First-principles data

| Compound | Symmetry | Functional | Calculated band gap [eV] |
|---|---|---|---|
| tetragonal CaAg₂O₂ | P4₁2₁2, #92 | hybrid DFT (HSE06) | 2.3 |